DFT results

compound & space group & system & theory & ⁶⁹Ga quadrupole coupling constant [MHz] & EFG asymmetry (V$_{xx}$ − V$_{yy}$)/V$_{zz}$ & spin-up minus spin-down electron count in the atom's Voronoi cell [electrons] & PAW-sphere s spin population of the atom [electrons] & local p-channel spin population (PAW-sphere projection) [electrons] & d contribution to the site's PAW-sphere spin magnetisation [electrons] \\
\hline
wurtzite GaN & P63mc & interstitial Fe, charge +2, spin 2, about Cs symmetry, nucleus: Ga with 4 N at 1.84 to 2.20 Å and 1 Fe at 2.31 Å, 2.31 Å from the atom with the most spin & HSE06 & -56.6 & 0.82 & -0.007 & -0.006 & -0.008 & 0.003 \\